Calculated properties

DFT-r2SCAN predicts that hexagonal Ag5Sn (P-62m) (remark: without LO-TO splitting) has a highest phonon wavenumber at q = 0 (without LO–TO splitting) of 154 cm⁻¹.

DFT-r2SCAN gives tetragonal SrIrSn (P4/nmm) an atomic volume of 25.6 Å³/atom.

DFT-PBEsol gives rhombohedral ordered Cd0.75Zn0.25S0.25Te0.75 (R3m) (biaxial ε_∥ = +3%, (11-20) plane) a calculated VBM–CBM gap of 0.00 eV.

DFT-PBEsol gives Ag2CdSiS3Se (Cm) a minimum optical phonon frequency ω_min at the Γ point (imaginary modes negative) of 33.99 cm⁻¹.

DFT (LDA) predicts that monoclinic V4Pt (C2/m) has a DOS within ~0.2 eV of E_F of 1.096 states/eV per atom.

DFT-HSE06 gives tetragonal BaMn2Sn2 (I4/mmm) a calculated VBM–CBM gap of 0.00 eV.

PET-MAD-S 1.6 (machine-learned potential) predicts that tetragonal CdIn2SnAs4 (I-42m) has a C44 of 31.25 GPa, a Hill-averaged Poisson ratio of 0.318, an aggregate compressional wave velocity V_P of 3.871 km/s, a transverse sound velocity v_t of the polycrystalline aggregate of 2.000 km/s and a θ_D from elastic constants of 218.6 K.

OFR2 gives alpha-SrSiO3 (C2/c) (+2.4% biaxial strain in the (001) plane) a calculated VBM–CBM gap of 4.56 eV.

rVV10 predicts that monoclinic ordered Ba0.5Sr0.5Ge2As2 (P2/m) has a VRH shear modulus G of 27.25 GPa, a Hill-averaged Young's modulus of 66.86 GPa and a Hill-averaged Poisson ratio of 0.227.

HSE12 gives trigonal CdHg5Te6 (P3m1) (ε_[0001] = +1.6%, uniaxial) a calculated VBM–CBM gap of 0.28 eV.

DFT-r2SCAN predicts that monoclinic Ba6Bi3IBr2 (C2/m) (with the lattice vectors of Sr6Bi3IBr2) has a calculated VBM–CBM gap of 0.70 eV.

DFT (LDA) gives tetragonal Sr2IrH5 (I4mm) (ε = +3.6% along [001], all other strain components zero) a calculated direct gap E_g,dir of 0.714 eV.

DFT-PBEsol predicts that monoclinic CdGeAsSb (Cc) (biaxial ε_∥ = +2%, (100) plane) has an atomic volume of 28.6 Å³/atom.

DFT-HSE06 predicts that MgSnN2 (I-42d) has an atomic volume of 13.9 Å³/atom.

PET-OMat-S (machine-learned potential) predicts that RuIrNi2Si8 (P4/mmm) has a formation energy per atom of -0.39 eV atom⁻¹.

DFT-HSE06 gives anti-ThCr2Si2-type La2BiO2 (+2.25% shear deformation between [001] and [100]) (remark: without LO-TO splitting) a highest phonon wavenumber at q = 0 (without LO–TO splitting) of 440 cm⁻¹.